Simulation summary

Crystal, Symmetry, Case, Method, Remark, Result
rock-salt magnesium monoxide, -, "H_i defect, charge -1, atom: Mg with 1 H at 1.76 Å and 6 O at 2.14 to 2.25 Å, 1.8 Å from the defect", DFT (r2SCAN), -, Mg Bader charge q (ground state) 1.67 e; defect-induced change in the Bader charge on magnesium 0.00 e
alpha-quartz silicon(IV) oxide, -, "Mg_Si-Mg_Si complex, charge -2, atom: Mg with 4 O at 1.85 to 2.03 Å, part of the defect", DFT (r2SCAN), -, Mg Bader charge q (ground state) 1.66 e
iridium, "Fm-3m, #225", substitutional Mg solute on the Ir site at a coherent (111) twin boundary, DFT (r2SCAN), -, "net atomic charge of Mg from Bader analysis, site nearest the fault plane 1.64 e; dNN(Mg), site closest to fault plane 2.73 Å; Q_Bader(Mg), far from the fault 1.64 e; Mg nearest-neighbour distance far from the fault plane 2.721 Å; ΔV_rel at a site remote from the fault plane 0.6 Å3"
wurtzite ZnO, P63mc, "Mg on Zn's site next to interstitial H, charge +1, atom: Mg with 4 O at 1.94 to 2.00 Å, part of the defect", DFT (r2SCAN), -, Mg Bader charge q (ground state) 1.66 e
interstitial Mg in amorphous TiSi, -, "relaxed from the largest voids, mean over sites", DFT (r2SCAN), a learned potential made the glass, net Bader charge on Mg at the saddle point of the lowest-barrier jump 1.51 e; VB(Mg) at the TS of the lowest-Ea hop 6.0 Å3; magnetic moment of Mg at the saddle point of the jump with the lowest migration barrier 0.0 μB; first-neighbor distance of Mg at the saddle of the hop with the lowest activation energy 2.48 Å
isolated Mg atom dissolved in compacted a-SiO2, -, "charge +2, mean over cells", DFT (r2SCAN), the glass is a bond-switching model, "Mg Bader charge, transition-state configuration of migration 1.80 e; transition-state total magnetic moment for migration 0 μB; shortest interatomic distance to Mg at the migration transition state 1.99 Å; distortion energy of the amorphous matrix at the saddle point for migration 1.98 eV"
an extra Mg atom in amorphous Ta36Si14N50, -, "relaxed from the largest voids, mean over sites", DFT (r2SCAN), a learned potential made the glass, net Bader charge on Mg at the saddle point of the lowest-barrier jump 1.69 e; VB(Mg) at the TS of the lowest-Ea hop 5.1 Å3; magnetic moment of Mg at the saddle point of the jump with the lowest migration barrier 0.0 μB; first-neighbor distance of Mg at the saddle of the hop with the lowest activation energy 1.98 Å
ordered Hf0.5Zr0.5O2, "Pc, #7", "Mg_Hf-C_O complex, polar orthorhombic phase, Hf and Zr in alternate (001) planes, charge +2, on the O site with 2 Hf at 2.04 to 2.13 Å and 1 Zr at 2.17 Å, atom: Mg with 6 O at 1.91 to 2.28 Å and 1 C at 2.34 Å, part of the defect", DFT (r2SCAN), -, Mg Bader charge q (ground state) 1.68 e
interstitial Mg in amorphous MgAl2O4, -, "charge +2, mean over cells", DFT (r2SCAN), a learned potential made the glass, "Bader charge of magnesium (Mg) at the beginning of the diffusion hop 1.75 e; total spin magnetic moment at the initial NEB endpoint 0 μB; distance from Mg to its nearest atom at the start of migration 1.96 Å; E_strain(IS) of the amorphous host, migration 3.54 eV"
nickel monoaluminide, "Pm-3m, #221", "vacancy-assisted magnesium migration, on Al's site, paired with a vacancy of Al", DFT (r2SCAN), -, q_Bader(Mg) at the transition state 1.59 e; magnetic moment of Mg at the transition state 0.0 μB; transition-state relaxation volume 3.3 Å3; shortest Mg-Ni interatomic distance at the saddle point 2.52 Å; shortest Mg-Al interatomic distance at the saddle point 2.80 Å